First-principles data

| crystal | space group | system | method | result |
|---|---|---|---|---|
| CaInI3 | Cmcm | - | HSE12+SOC | calculated band gap 3.76 eV |
| ordered PbGe1.5Si1.5 | Pm | - | DFT-HSE06 | energy of formation 0.25 eV per atom |
| ZrVSi2O7 | C2 | - | MS1 | largest spin moment on one atom 2.634 μB |
| InGaTe | P3m1 | +2% [0001] uniaxial strain, lateral dimensions fixed | PET-OMAD-S (machine-learned potential) | lowest optical phonon at the zone centre (negative if imaginary) 68.04 cm⁻¹ |
| Cd2Zn4S3Se3 | P3m1 | ε_biax = +1% in the (10-10) plane, all other strains zero | PET-OMAD-S (machine-learned potential) | energy relative to the unstrained cell 2.034 meV/atom; mean in-plane stress, positive in tension 1.415 GPa |
| CsKLiInCl6 | P3m1 | - | TM | mean electron mass 0.63 electron masses |
| ZrSc3Au4 | I4mm | - | DFT-r2SCAN | density 10.42 g/cm³; mean distance to the nearest neighbour 2.814 Å; lattice constant a 5.132 Å; lattice constant c 12.27 Å; mean distance from Zr to its 14 nearest neighbours 3.217 Å; mean distance from Sc to its 14 nearest neighbours 3.217 Å |
| ordered HfSn0.5Ge0.5O4 | C222 | - | SevenNet-l3i5+D3(BJ) (machine-learned potential) | energy of formation -2.56 eV per atom |